Computed values

When cleavage on the (100) plane of ScN (space group Fm-3m) (cut between atomic planes 2.25 Å apart, with Sc and N outermost on both sides) is calculated with r2SCAN, the traction (at a rigid opening of 1.4 Å) is 8.44 GPa, the traction (at a rigid opening of 1.9 Å) is 4.10 GPa, the traction (at a rigid opening of 2.6 Å) is 1.54 GPa and the traction (at a rigid opening of 3.6 Å) is 0.43 GPa.
When an In atom (bonded to 6 O at 2.12 to 2.65 Å) in amorphous In-Ga oxide (In:Ga = 2:1) (defect-free, quenched sample 8) is calculated with r2SCAN with semicore states (remark: such values missed their lab check, which had only other elements; a learned potential made the glass), the quadrupole coupling C_Q of ¹¹⁵In is -285 MHz.
We ran RPBE//r2SCAN+rVV10 on the reaction Zr(OCH3)2* + F* + Si(CH3)3(OCH3)(g) → Zr(OCH3)3* + SiF(CH3)3(g) at the added Zr atom (originally bonded to 6 F) on β-ZrF4(100) with one added ZrF4 unit (1.54 nm² cell) (remark: not checked against measurements) and found that its reaction energy of the ligand's uptake is -0.50 eV.
We ran r2SCAN ΔSCF on r2SCAN+rVV10 geometries on an O atom (in C2H3O2; bonded to C; accepting 2 H bonds from O) of reacted acetic acid (split into C2H3O2 (on Al) and H (on O)) on AlN(0001) with its top Al layer fully capped by OH and H2O in a 3:1 ratio (coverage 1.00 per nm²) (remark: not checked against measurements; the slab has an unscreened polarization field; the surface is metastable, as it has a lower form; other products may be lower) and found that its core-level O 1s binding-energy shift (relative to O bonded to C in gaseous AcOH) is -1.18 eV, its initial-state part of the O 1s shift (relative to O bonded to C in gaseous AcOH) is 0.44 eV and its final-state (screening) part of the O 1s shift (relative to O bonded to C in gaseous AcOH) is -1.62 eV.
We ran DD-PBE0 on HSE06 geometries on a Ti_Si-P_Si pair in 4H-SiC (4H polytype, charge 0, spin 1/2, on the quasi-cubic site of Si and the quasi-cubic site of Si, about C1 symmetry, nucleus: Si with 4 C at 1.84 to 1.90 Å, 3.19 Å from the atom with the most spin) (remark: the isotropic part lacks core polarization) and found that its isotropic ²⁹Si hyperfine coupling a is -33.5 MHz and its axial ²⁹Si hyperfine coupling b (A∥ = a + 2b) is -1.24 MHz.
We ran ωB97M-V/SMD//B3LYP-D4 on the aqueous cleavage of the Si-Cl bond of Si(SiH3)3-Cl (a cluster model of silicon after a halogen's etch) by water (2 further explicit waters, in pure water, associative path) (remark: this method missed its lab check; no saddle was found, so a constrained structure stands in for it) and found that its Gibbs energy of the first transition state relative to the separated reactants (Si-O forms, 25 °C) is 23.3 kJ/mol.
When an O vacancy with added N near the interface of amorphous Al2O3 on ZnO(11-20) (0.5 Å into the ZnO from interface 1) is calculated with HSE06 (remark: one site in one model; shallow levels aren't counted; the defect moves or rebonds away from this site; includes a wider rearrangement of the stack; a more oxidized form may be more stable; a charge that is stable in HSE06 wasn't tried in r2SCAN; its depth differs with its charge), the stable charge with the Fermi level at the VBM of ZnO is 5 e and the stable charge with the Fermi level at the CBM of ZnO is -1 e.
We ran binary-encounter-Bethe (BEB) theory on G0W0 levels//ωB97X-D3(BJ) on gaseous Sn(OtBu)2 (name: bis(tert-butoxo)tin) (remark: not checked against measurements) and found that its electron energy at the peak of the ionization cross section is 74 eV.
We ran r2SCAN on a V_Ga-C_As pair in GaAs (net spin 2 μB at charge -2 and 1 μB at charge -3) (remark: the pair isn't bound at some charges) and found that its mass-weighted displacement ΔQ between the charge states (-2/-3) is 2.16 amu^½ Å and its largest displacement of an atom between the charge states (-2/-3) is 0.09 Å.
We ran HSE06 on interstitial N near the interface of SiO2 on Si3N4 (5.9 Å into the amorphous Si3N4 from interface 1, bonded to 3 Si at charge +1, bonded to 3 Si at charge -1) (remark: one site in one model; the defect moves or rebonds away from this site; this method missed its lab check) and found that its effective correlation energy U (charge 0) is 0.76 eV.
When a freestanding (0001)-oriented α-Al2O3 (corundum structure, R-3c) film 7 cation layers thick (indexed on a 4.8 × 4.8 × 13.0 Å cell, 2×2 cell, bare, doped with 1 La for Al per 78 Å² cell, dopants in the outermost cation layer) is calculated with one-shot HSE06 on r2SCAN+rVV10 orbitals and geometries (remark: not checked against measurements; the lowest empty level may be a vacuum state; the k-mesh can miss a band edge), the electron affinity (face near the dopants) is 0.72 eV, the electron affinity (far face) is 2.17 eV and the calculated band gap (counting any surface states) is 5.10 eV.
When an N vacancy (charge -1; 6.2 Å into the GaN from the interface at the N face (000-1) of GaN; nearest its centre are Ga at 1.8 Å, Ga at 1.8 Å and Ga at 1.8 Å) in a stack of pseudomorphic Al0.25Ga0.75N on GaN(0001) is calculated with PBEsol on HSE06 geometries (remark: atoms' shifts narrowly missed their lab check; one small model of the interface; the alloy is an ordered stand-in), the initial-state Ga 2p binding-energy shift caused by the defect (mean over 4 atoms 1.8 Å from the defect's centre) is -0.28 eV, the initial-state N 1s binding-energy shift caused by the defect (mean over 3 atoms 3.0 Å from the defect's centre) is -0.19 eV, the initial-state N 1s binding-energy shift caused by the defect (mean over 2 atoms 3.1 Å from the defect's centre) is -0.25 eV, the initial-state N 1s binding-energy shift caused by the defect (mean over 2 atoms 3.2 Å from the defect's centre) is -0.42 eV, the initial-state Ga 2p binding-energy shift caused by the defect (one atom 3.2 Å from the defect's centre) is -0.37 eV and the initial-state N 1s binding-energy shift caused by the defect (mean over 4 atoms 3.3 Å from the defect's centre) is -0.47 eV.
We ran B3LYP-D4/C-PCM on the second transition state in the aqueous cleavage of the Si-O bond of Si(NH2)3-OSiH3 (a cluster model of silicon oxynitride) by HF with HCl (3 further explicit waters, etchant at 1 mol/L, its parts already together, associative path; at this point: Si-O forms) and found that its Si-O distance (bond to the leaving group) is 1.676 Å, its magnitude of the imaginary frequency is 80 cm-1, its Si-O distance (forming bond) is 2.638 Å and its angle between the forming bond and the bond to the leaving group is 78 degrees.
We ran ωB97M-V/SMD//B3LYP-D4 on the first intermediate in the aqueous cleavage of the Ta-O bond of TaO(OH)2-OTaO(OH)2 (a cluster model of Ta2O5) by F⁻ (4 further explicit waters, etchant at 1 mol/L, a path on which the metal first binds the new group; at this point: with the bond whole and a new group other than water on the metal) and found that its Ta-O Wiberg bond order (bond to the leaving group) is 1.07, its intrinsic atomic orbital charge on the central Ta is 2.00 e, its intrinsic atomic orbital charge on the leaving O is -0.81 e and its Ta-F Wiberg bond order (new bond) is 0.56.
We ran r2SCAN+rVV10 on α-In2Se3-type monolayer Al2SSe2 (S-Al-Se-Al-Se, bottom to top) (the polar form is the one with its fourfold metal below, in the reversed form with its fourfold metal above, on the polar form's lattice) (remark: not checked against measurements) and found that its Al-S distance (Al with 6 neighbors) is 2.37 Å, its Al-Se distance (Al with 6 neighbors) is 2.67 Å, its shortest Al-Se distance (Al with 4 neighbors) is 2.29 Å and its longest Al-Se distance (Al with 4 neighbors) is 2.41 Å.
We ran r2SCAN+rVV10 on Ge(100)-(2×1), with one H on each dimer atom, after adsorbing 4.7 HCl per nm² (1.28 nm² cell) (remark: a rebuilt layer, which a real surface needn't reach) and found that its mean Bader charge before the modification (lifted surface Ge bonded to 2 Cl of the added atoms) is 0.31 e, its mean Bader charge after the modification (lifted surface Ge bonded to 2 Cl of the added atoms) is 1.27 e, its mean length of the intact back bonds to Ge before the modification (lifted surface Ge bonded to 2 Cl of the added atoms) is 2.495 Å and its mean length of the intact back bonds to Ge after the modification (lifted surface Ge bonded to 2 Cl of the added atoms) is 2.417 Å.